DFT results

r²SCAN+rVV10 with HSE06 band edges gives a cubic Si (100)/tetragonal Pb2ZrTiO6 (100) [perovskite (110)] heterostructure a hole barrier from the film into the substrate of 2.25 eV and an electron barrier from the substrate into the film of 0.25 eV.

HSE predicts that a tetragonal ZnGeP2 (101)/tetragonal CuAlS2 (101) heterostructure, coincidence cell 2 (remark: this method missed its lab check) has a hole barrier from the film into the substrate of 0.79 eV and an electron barrier from the substrate into the film of -0.47 eV.